According to DFT-r2SCAN, a neutral vacancy on the O sublattice in gadolinium pyrosilicate (Gd<sub>2</sub>Si<sub>2</sub>O<sub>7</sub>) (space group #14) (4e site (0.41, 0.72, 0.47), under O-rich conditions) has an unrelaxed defect formation energy of 6.55 eV and a ΔM<sub>net</sub> of 0.0 μ_B.